Within DFT-r2SCAN, Ga₂IrSr (Pmmn) is found to have a states at Fermi level with spin-orbit coupling of 0.48 per eV per atom.